crystal & space group & system & method & remark & isotropic ³³S hyperfine constant [MHz] & ³³S axial hyperfine coupling constant b (where A∥ = a + 2b) [MHz] \\
\hline
alpha-quartz SiO2 & P3221 & S_O-H_i complex, charge 0, spin 1/2, about C1 symmetry, nucleus: S with 2 Si at 2.08 to 2.09 Å and 1 H at 2.21 Å, part of the defect, 2.21 Å from the atom with the most spin & DFT-HSE06 & this charge is never the stable one; the isotropic part lacks core polarization & 26.4 & 16.2 \\
wurtzite AlN & - & S_N-V_Al complex, charge -1, spin 1/2, about C1 symmetry, nucleus: S with 3 Al at 2.21 to 2.24 Å, part of the defect, 3.0 Å from the atom with the most spin & r²SCAN on HSE06 geometries & the isotropic part lacks core polarization & 23.7 & 4.57 \\